Simulation summary

Within transition-state theory on HSE06-D3(BJ)//r²SCAN+rVV10, the reaction Si3H8(g) → Si3H7* + H* (dissociative adsorption) at neighbouring atoms of two dimers in one row (bare Si and bare Si) on clean Si(001)-(2×1) (2.36 nm² cell) (remark: r2SCAN+rVV10 missed its lab check on barriers) is found to have a log10 of the rate of crossing the barrier in s⁻¹ (from the gas at 1 Torr, per free site, 600 °C) of 4.3, a log10 of the rate of crossing the barrier in s⁻¹ (from the gas at 1 Torr, per free site, 800 °C) of 3.6, a log10 of the rate of crossing the barrier in s⁻¹ (from the gas at 1 Torr, per free site, 1000 °C) of 3.2, a log10 of the rate constant of crossing the barrier in s⁻¹ (from the adsorbed state, 400 °C) of 9.9, a log10 of the rate constant of crossing the barrier in s⁻¹ (from the adsorbed state, 600 °C) of 10.4 and a log10 of the rate constant of crossing the barrier in s⁻¹ (from the adsorbed state, 800 °C) of 10.7.
The reaction SiCl4(g) → SiCl3* + Cl* (dissociative adsorption) at neighbouring atoms of two dimers in one row (bare Ge and bare Ge) on otherwise H-covered Si(001)-2×1 (2.36 nm² cell) was studied in transition-state theory on HSE06-D3(BJ)//r²SCAN+rVV10 (remark: r2SCAN+rVV10 missed its lab check on barriers; a barrierless path may exist), where its log10 of the rate of crossing the barrier in s⁻¹ (from the gas at 1 Torr, per free site, 400 °C) equals 2.2, its log10 of the rate of crossing the barrier in s⁻¹ (from the gas at 1 Torr, per free site, 600 °C) equals 2.1, its log10 of the rate of crossing the barrier in s⁻¹ (from the gas at 1 Torr, per free site, 800 °C) equals 2.2, its log10 of the rate of crossing the barrier in s⁻¹ (from the gas at 1 Torr, per free site, 1000 °C) equals 2.2, its log10 of the rate constant of crossing the barrier in s⁻¹ (from the adsorbed state, 400 °C) equals 9.5 and its log10 of the rate constant of crossing the barrier in s⁻¹ (from the adsorbed state, 600 °C) equals 10.1.
Within transition-state theory on rev-vdW-DF2//r²SCAN+rVV10, the reaction O-AlMe2* + N2O → O-AlMe(OMe)* + N2 (oxidant's insertion; following O-H* + AlMe3 → O-AlMe2* + CH4; the grafted Al is bonded to one O and one OH of the surface) on α-cristobalite SiO$_2$(101) terminated by 4.9 non-geminal single silanol groups per nm² (1.63 nm² cell) (remark: not checked against measurements) is found to have a log10 of the rate of crossing the barrier in s⁻¹ (from the gas at 1 Torr, per free site, 100 °C) of -14.1, a log10 of the rate of crossing the barrier in s⁻¹ (from the gas at 1 Torr, per free site, 200 °C) of -10.4, a log10 of the rate of crossing the barrier in s⁻¹ (from the gas at 1 Torr, per free site, 300 °C) of -8.0, a log10 of the rate of crossing the barrier in s⁻¹ (from the gas at 1 Torr, per free site, 400 °C) of -6.2, a log10 of the rate constant of crossing the barrier in s⁻¹ (from the adsorbed state, 100 °C) of -7.0 and a log10 of the rate constant of crossing the barrier in s⁻¹ (from the adsorbed state, 200 °C) of -2.7.
The reaction AsH3(g) → AsH2* + H* (dissociative adsorption) at the two atoms of one dimer (bare Ge and bare Ge) on otherwise Cl-passivated Ge(001)-2×1 surface (2.56 nm² cell) was studied in transition-state theory on RPBE//r²SCAN+rVV10 (remark: r2SCAN+rVV10 missed its lab check on barriers), where its log10 of the rate of crossing the barrier in s⁻¹ (from the gas at 1 Torr, per free site, 300 °C) equals -0.9, its log10 of the rate of crossing the barrier in s⁻¹ (from the gas at 1 Torr, per free site, 400 °C) equals -0.4, its log10 of the rate of crossing the barrier in s⁻¹ (from the gas at 1 Torr, per free site, 500 °C) equals -0.1, its log10 of the rate constant of crossing the barrier in s⁻¹ (from the adsorbed state, 300 °C) equals 5.7, its log10 of the rate constant of crossing the barrier in s⁻¹ (from the adsorbed state, 400 °C) equals 6.8 and its log10 of the rate constant of crossing the barrier in s⁻¹ (from the adsorbed state, 500 °C) equals 7.5.
Within transition-state theory on RPBE//r²SCAN+rVV10, the etch step (*N)2(*NH)Si(NH2) + HF(g) → (*N)2SiF(NH2)···*NH2 (HF adding across the Si-N back bond (to *NH), with a neighbouring group of the surface as the proton's relay) on β-phase Si$_3$N$_4$(0001) with mixed surface termination, 6.0 NH$_2$ plus 6.0 NH per nm² (1.50 nm² cell) (remark: r2SCAN+rVV10 missed its lab check on barriers) is found to have a log10 of the rate of crossing the barrier in s⁻¹ (from the gas at 1 Torr, per free site, 250 °C) of -9.9, a log10 of the rate of crossing the barrier in s⁻¹ (from the gas at 1 Torr, per free site, 600 °C) of -5.1, a log10 of the rate constant of crossing the barrier in s⁻¹ (from the adsorbed state, 25 °C) of -16.6, a log10 of the rate constant of crossing the barrier in s⁻¹ (from the adsorbed state, 250 °C) of -4.2 and a log10 of the rate constant of crossing the barrier in s⁻¹ (from the adsorbed state, 600 °C) of 2.4.
The reaction H2(g) + Cl* → H* + HCl(g) (exchange with a surface group; the two bonds swap partners) at a surface Si atom at a step's edge on otherwise H-covered 4H-SiC(000-1) with bilayer steps (a neighbouring Si bears H, 2.62 nm² cell) was studied in transition-state theory on HSE06-D3(BJ)//r²SCAN+rVV10 (remark: not checked against measurements), where its log10 of the rate of crossing the barrier in s⁻¹ (from the gas at 1 Torr, per free site, 1100 °C) equals -4.3, its log10 of the rate of crossing the barrier in s⁻¹ (from the gas at 1 Torr, per free site, 1350 °C) equals -2.8 and its log10 of the rate of crossing the barrier in s⁻¹ (from the gas at 1 Torr, per free site, 1600 °C) equals -1.7.
Within transition-state theory on rev-vdW-DF2//r²SCAN+rVV10, the ligand transfer F* + B(CH3)3 → CH3* + BF(CH3)2, which hands CH3 to a top Hf atom (originally bonded to 6 F) on HfF$_4$ (100) surface (1.52 nm² cell) (remark: r2SCAN+rVV10 missed its lab check on barriers; the products lie above the transition state) is found to have a log10 of the rate of crossing the barrier in s⁻¹ (from the gas at 1 Torr, per free site, 150 °C) of -5.1, a log10 of the rate of crossing the barrier in s⁻¹ (from the gas at 1 Torr, per free site, 250 °C) of -4.2, a log10 of the rate of crossing the barrier in s⁻¹ (from the gas at 1 Torr, per free site, 350 °C) of -3.7, a log10 of the rate constant of crossing the barrier in s⁻¹ (from the adsorbed state, 150 °C) of 4.6, a log10 of the rate constant of crossing the barrier in s⁻¹ (from the adsorbed state, 250 °C) of 5.7 and a log10 of the rate constant of crossing the barrier in s⁻¹ (from the adsorbed state, 350 °C) of 6.5.
Within transition-state theory on rev-vdW-DF2//r²SCAN+rVV10, the reaction AsH3(g) → AsH2* + H* (dissociative adsorption; AsH2 goes to the Ga atom and H to the N atom) at two bonded surface atoms (bare Ga and bare N) on GaN(10$\bar{1}$0) surface without adsorbates (1.32 nm² cell) (remark: r2SCAN+rVV10 missed its lab check on barriers; a higher saddle may lie on the way) is found to have a log10 of the rate of crossing the barrier in s⁻¹ (from the gas at 1 Torr, per free site, 700 °C) of 2.9, a log10 of the rate of crossing the barrier in s⁻¹ (from the gas at 1 Torr, per free site, 900 °C) of 3.0, a log10 of the rate of crossing the barrier in s⁻¹ (from the gas at 1 Torr, per free site, 1100 °C) of 3.1, a log10 of the rate constant of crossing the barrier in s⁻¹ (from the adsorbed state, 700 °C) of 9.9, a log10 of the rate constant of crossing the barrier in s⁻¹ (from the adsorbed state, 900 °C) of 10.4 and a log10 of the rate constant of crossing the barrier in s⁻¹ (from the adsorbed state, 1100 °C) of 10.8.